{"formula": "α-Al2O3", "sg": "R-3c", "case": "C on Al's site next to a vacancy of Al, charge +2, spin 2, about C1 symmetry, nucleus: O with 4 Al at 1.87 to 2.00 Å, 9.22 Å from the atom with the most spin", "xc": "r2SCAN on HSE06 geometries", "remark": "the ground state is unsure", "¹⁷O quadrupole coupling constant [MHz]": 3.11, "net unpaired spin inside the atomic Voronoi polyhedron [electrons]": 0.153}
{"formula": "rutile TiO2", "sg": "P42/mnm", "case": "Al on Ti's site next to interstitial H, charge -1, spin 1/2, about C1 symmetry, nucleus: O with 3 Ti at 1.87 to 2.03 Å, 2.03 Å from the atom with the most spin, the lower in isotropic coupling's size of 2 such", "xc": "hybrid DFT (HSE06)", "remark": "the sign means little, as η is near 1", "¹⁷O quadrupole coupling constant [MHz]": 1.37, "EFG asymmetry parameter η": 0.91}
{"formula": "monoclinic HfO2", "case": "niobium atom occupying a hafnium lattice site complexed with a fluorine interstitial, charge -2, spin 1, about C1 symmetry, nucleus: O with 2 Hf at 2.00 to 2.01 Å and 1 Nb at 2.09 Å, 2.09 Å from the atom with the most spin", "xc": "hybrid DFT (HSE06)", "remark": "the sign means little, as η is near 1", "¹⁷O quadrupole coupling constant [MHz]": 1.79, "EFG asymmetry parameter η": 0.94}
{"formula": "c-In2O3", "case": "vanadium atom occupying an indium lattice site, charge 0, spin 1, on the In site with 6 O at a mean 2.19 Å, about C2 symmetry, nucleus: O with 1 V at 2.07 Å and 3 In at 2.17 to 2.25 Å, 2.07 Å from the atom with the most spin, mean of 2 alike", "xc": "r2SCAN on HSE06 geometries", "¹⁷O quadrupole coupling constant [MHz]": 1.88, "net unpaired spin inside the atomic Voronoi polyhedron [electrons]": 0.006}
{"formula": "h-BN", "sg": "P63/mmc", "case": "boron antisite on the nitrogen site complexed with an oxygen atom occupying a nitrogen lattice site, at the measured lattice, charge 0, spin 1/2, about C1 symmetry, nucleus: O with 3 B at 1.44 to 1.53 Å, part of the defect, 2.62 Å from the atom with the most spin", "xc": "r2SCAN on HSE06 geometries", "¹⁷O quadrupole coupling constant [MHz]": 4.45, "net unpaired spin inside the atomic Voronoi polyhedron [electrons]": 0.012}
{"formula": "periclase (MgO)", "case": "boron atom occupying a magnesium lattice site complexed with a lithium atom occupying a magnesium lattice site, charge -1, spin 1/2, about Cs symmetry, nucleus: O with 1 B at 1.51 Å, 4 Mg at 2.07 to 2.33 Å and 1 Li at 2.13 Å, 1.51 Å from the atom with the most spin, mean of 2 alike", "xc": "r2SCAN on HSE06 geometries", "¹⁷O quadrupole coupling constant [MHz]": -4.54, "net unpaired spin inside the atomic Voronoi polyhedron [electrons]": 0.046}
{"formula": "hafnium zirconium oxide HfZrO4", "sg": "Pc", "case": "tungsten atom occupying a hafnium lattice site complexed with a vacant oxygen site, polar orthorhombic phase, Hf and Zr in alternate (001) planes, charge 0, spin 1, on the O site with 2 Hf and 2 Zr at a mean 2.19 Å, about C1 symmetry, nucleus: O with 1 Hf at 2.14 Å, 2 Zr at 2.15 to 2.21 Å and 1 W at 2.17 Å, 2.17 Å from the atom with the most spin", "xc": "r2SCAN on HSE06 geometries", "¹⁷O quadrupole coupling constant [MHz]": -2.95, "net unpaired spin inside the atomic Voronoi polyhedron [electrons]": 0.057}
{"formula": "α-quartz SiO2", "case": "germanium atom occupying a silicon lattice site complexed with a tin atom occupying a silicon lattice site, charge -1, spin 1/2, about C1 symmetry, nucleus: O with 1 Ge at 1.71 Å and 1 Sn at 2.08 Å, 2.08 Å from the atom with the most spin", "xc": "r2SCAN on HSE06 geometries", "remark": "a lower, rearranged state exists; the sign means little, as η is near 1", "¹⁷O quadrupole coupling constant [MHz]": 5.63}
{"formula": "hexagonal La2O3", "sg": "P-3m1", "case": "Fe on La's site, charge +1, spin 3, about Cs symmetry, nucleus: O with 1 Fe at 1.90 Å and 3 La at 2.49 to 2.67 Å, 1.9 Å from the atom with the most spin, mean of 2 alike", "xc": "hybrid DFT (HSE06)", "remark": "the sign means little, as η is near 1", "¹⁷O quadrupole coupling constant [MHz]": -1.53, "EFG asymmetry parameter η": 1}
{"formula": "beta-Ga2O3", "sg": "C2/m", "case": "F on O's site next to Fe on Ga's site, charge +1, spin 5/2, on the O site with 3 Ga at a mean 1.91 Å and the Ga site with 6 O at a mean 2.00 Å, about C1 symmetry, nucleus: O with 2 Ga at 1.84 to 1.85 Å and 1 Fe at 1.93 Å, 1.93 Å from the atom with the most spin", "xc": "r2SCAN on HSE06 geometries", "¹⁷O quadrupole coupling constant [MHz]": 5.38, "net unpaired spin inside the atomic Voronoi polyhedron [electrons]": 0.146}
{"formula": "zircon-type ZrSiO4", "case": "fluorine atom occupying an oxygen lattice site complexed with a hydrogen interstitial, charge -1, spin 1/2, about C1 symmetry, nucleus: O with 1 Si at 1.61 Å and 2 Zr at 2.19 Å, 2.19 Å from the atom with the most spin, the higher in isotropic coupling's size of 2 such", "xc": "hybrid DFT (HSE06)", "remark": "the sign means little, as η is near 1", "¹⁷O quadrupole coupling constant [MHz]": 2.81, "EFG asymmetry parameter η": 0.98}
{"formula": "monoclinic ZrO2", "case": "gold atom occupying a zirconium lattice site, charge +2, spin 1/2, about C1 symmetry, nucleus: O with 3 Zr at 2.07 to 2.13 Å, 2.66 Å from the atom with the most spin", "xc": "hybrid DFT (HSE06)", "remark": "the sign means little, as η is near 1", "¹⁷O quadrupole coupling constant [MHz]": -0.56, "EFG asymmetry parameter η": 0.96}